sixfold-coordinated site on ScF₃(100), reaction ScBr2* + F* + SiBr4(g) → ScBr3* + SiFBr3(g) at a top Sc atom (originally bonded to 6 F), lateral cell area of 1.62 nm² by r²SCAN+rVV10 (remark: not checked against measurements; a state may be metastable) → ΔE_rxn for the ligand-uptake step 0.10 eV
Cl-terminated (1̄11) surface of monoclinic HfO₂ with 9.2 Cl atoms per nm², reaction Hf(NH2)2* + Cl* + NH3(g) → Hf(NH2)3* + HCl(g) at a top Hf atom (originally bonded to 4 O and 3 Cl), lateral cell area of 1.31 nm² by HSE06-D3(BJ)//r²SCAN+rVV10 (remark: not checked against measurements; includes the strain of a crowded layer; may include a rearrangement of the surface) → ΔE_rxn for the ligand-uptake step 0.37 eV
sixfold-coordinated site on GaF₃(011̄2), reaction Ga(acac)2* + F* + Hacac(g) → Ga(acac)3* + HF(g) at a top Ga atom (originally bonded to 6 F), lateral cell area of 2.01 nm² by ωB97M-V//r²SCAN+rVV10 (remark: not checked against measurements; a state may be metastable) → ΔE_rxn for the ligand-uptake step 1.12 eV
α-AlF3(01-12) at its sixfold site, reaction Al(hfac)2* + F* + Hhfac(g) → Al(hfac)3* + HF(g) at a top Al atom (originally bonded to 6 F), 1.92 nm² cell by RPBE//r²SCAN+rVV10 (remark: not checked against measurements; a state may be metastable) → ΔE_rxn for the ligand-uptake step 1.84 eV
fluorinated m-HfO₂(1̄11) with 18.3 F/nm², reaction Hf* + TMEDA(g) → Hf(TMEDA)* (TMEDA = tetramethylethylenediamine) at a top Hf atom (originally bonded to 6 F; already out on the surface, 6.3 Å from its lattice site), rebuilt surface, 1.31 nm² simulation cell by r²SCAN+rVV10 (remark: not checked against measurements; the surface has many rebuilt forms, and lower ones may exist; the surface is metastable, as it has a lower form) → ΔE_rxn for the ligand-uptake step -2.93 eV
unfunctionalized hexagonal La₂O₃(0001), reaction La(CH3COO)* + CH3COOH(g) → La(CH3COO)2* + H* (on O) at a top La atom (originally bonded to 6 O), lateral cell area of 1.20 nm² by HSE06-D3(BJ)//r²SCAN+rVV10 (remark: not checked against measurements) → ΔE_rxn for the ligand-uptake step -2.16 eV
MnCl2(10-14), reaction Mn* + CNCH3(g) → Mn(CNCH3)* at a top Mn atom (originally bonded to 5 Cl), 1.58 nm² cell by RPBE//r²SCAN+rVV10 (remark: not checked against measurements) → ΔE_rxn for the ligand-uptake step -0.52 eV
fluorinated bixbyite Y2O3(111), with 3.1 F per nm², reaction Y* + F* + CH3OH(g) → Y(OCH3)* + HF(g) at a top Y atom (originally bonded to 3 O and 3 F), 1.94 nm² cell by ωB97M-V//r²SCAN+rVV10 (remark: not checked against measurements) → ΔE_rxn for the ligand-uptake step 0.51 eV
CuCl(110), reaction Cu* + Cl* + HBr(g) → CuBr* + HCl(g) at a top Cu atom (originally bonded to 3 Cl), 1.60 nm² cell by RPBE//r²SCAN+rVV10 (remark: not checked against measurements; the whole slab distorted, so it may not be the real surface) → ΔE_rxn for the ligand-uptake step -0.23 eV
Ni(111) surface with an adatom, reaction NiCl2(N2H4)* + N2H4(g) → NiCl2(N2H4)2* at the added Ni atom (originally bonded to 3 Ni), lateral cell area of 1.30 nm² by r²SCAN+rVV10 (remark: not checked against measurements; a state may be metastable) → ΔE_rxn for the ligand-uptake step -1.55 eV
CuCl2(001), reaction Cu* + Cl* + Hdmae(g) → Cu(dmae)* + HCl(g) (dmae = 2-dimethylaminoethoxide) at a top Cu atom (originally bonded to 4 Cl), 1.67 nm² cell by HSE06-D3(BJ)//r²SCAN+rVV10 (remark: not checked against measurements; a lower magnetic state may exist) → ΔE_rxn for the ligand-uptake step 0.28 eV
pristine amorphous Al₂O₃ surface, reaction Al(OCH3)* + CH3OH(g) → Al(OCH3)2* + H* (on O) at a top Al atom (originally bonded to 3 O), lateral cell area of 1.11 nm² by r²SCAN+rVV10 (remark: not checked against measurements; one patch of a glass that a learned potential made) → ΔE_rxn for the ligand-uptake step -2.03 eV
(010) surface of fluorinated β-Ga₂O₃, 11.6 F atoms/nm², reaction Ga(NH2)* + F* + NH3(g) → Ga(NH2)2* + HF(g) at a top Ga atom (originally bonded to 3 F and 2 O), lateral cell area of 1.37 nm² by HSE06-D3(BJ)//r²SCAN+rVV10 (remark: not checked against measurements; the surface is metastable, as it has a lower form) → ΔE_rxn for the ligand-uptake step -0.19 eV
β-phase ZrF₄(100) with a single added ZrF₄ unit, reaction Zr(dmae)* + F* + Hdmae(g) → Zr(dmae)2* + HF(g) (dmae = 2-dimethylaminoethoxide) at the added Zr atom (originally bonded to 6 F), lateral cell area of 1.54 nm² by ωB97M-V//r²SCAN+rVV10 (remark: not checked against measurements) → ΔE_rxn for the ligand-uptake step -0.70 eV
(1̄11)-oriented HfF₄ surface, reaction Hf* + F* + Sn(acac)2(g) → Hf(acac)* + SnF(acac)(g) at a top Hf atom (originally bonded to 6 F), lateral cell area of 1.78 nm² by rev-vdW-DF2//r²SCAN+rVV10 (remark: not checked against measurements) → ΔE_rxn for the ligand-uptake step -0.94 eV
(001)-oriented SnF₄ surface, reaction SnH2* + F* + H2(g) → SnH3* + HF(g) at a top Sn atom (originally bonded to 6 F), lateral cell area of 1.65 nm² by HSE06-D3(BJ)//r²SCAN+rVV10 (remark: not checked against measurements; a state may be metastable) → ΔE_rxn for the ligand-uptake step 1.00 eV
(111)-oriented BaF₂ surface, reaction Ba* + pyridine(g) → Ba(py)* (py = pyridine) at a top Ba atom (originally bonded to 7 F), lateral cell area of 1.48 nm² by RPBE//r²SCAN+rVV10 (remark: not checked against measurements) → ΔE_rxn for the ligand-uptake step 0.11 eV
clean (111) surface of bixbyite Sc₂O₃, reaction Sc(CH3COO)2* + CH3COOH(g) → Sc(CH3COO)3* + H* (on O) at a top Sc atom (originally bonded to 5 O), lateral cell area of 1.67 nm² by HSE06-D3(BJ)//r²SCAN+rVV10 (remark: not checked against measurements; a state may be metastable) → ΔE_rxn for the ligand-uptake step -1.79 eV
(011̄2)-oriented InF₃ surface, reaction In* + en(g) → In(en)* (en = ethylenediamine) at a top In atom (originally bonded to 6 F), lateral cell area of 1.17 nm² by r²SCAN+rVV10 (remark: not checked against measurements) → ΔE_rxn for the ligand-uptake step -2.52 eV
(1̄11) face of β-ZrF₄, reaction Zr(OCH3)2* + F* + Si(CH3)3(OCH3)(g) → Zr(OCH3)3* + SiF(CH3)3(g) at a top Zr atom (originally bonded to 6 F), lateral cell area of 1.80 nm² by rev-vdW-DF2//r²SCAN+rVV10 (remark: not checked against measurements; a state may be metastable) → ΔE_rxn for the ligand-uptake step -0.11 eV
δ-ZnCl2(100), reaction Zn* + Cl* + HI(g) → ZnI* + HCl(g) at a top Zn atom (originally bonded to 4 Cl), 1.82 nm² cell by HSE06-D3(BJ)//r²SCAN+rVV10 (remark: not checked against measurements) → ΔE_rxn for the ligand-uptake step -0.36 eV
ZnF2(110), reaction Zn(NMe3)* + NMe3(g) → Zn(NMe3)2* at a top Zn atom (originally bonded to 5 F), 1.65 nm² cell by HSE06-D3(BJ)//r²SCAN+rVV10 (remark: not checked against measurements; a state may be metastable) → ΔE_rxn for the ligand-uptake step 0.29 eV